DFT results

[r²SCAN+U] K3La2CeO6 (No. 12): average Bader charge of K = 0.81 e, average Bader charge of La = 2.04 e, average Bader charge of Ce = 2.03 e, average Bader charge of O = -1.42 e
[r²SCAN+rVV10] Sr2La4Bi3O2 (No. 139): minimum lanthanum–oxygen bond distance d_min = 2.51 angstrom, minimum strontium–oxygen bond distance d_min = 2.56 angstrom, minimum lanthanum–bismuth bond distance d_min = 3.32 angstrom, minimum strontium–bismuth bond distance d_min = 3.45 angstrom
[r²SCAN] Sc6Rh5Cu (No. 71): average Bader charge of Sc = 1.56 e, average Bader charge of Rh = -1.67 e, average Bader charge of Cu = -1.02 e
[r²SCAN] PtAuZn (No. 38): CIELAB lightness L* = 80, a* = 2, CIE 1976 b* coordinate = 5, chroma in the CIE L*a*b* colour space = 6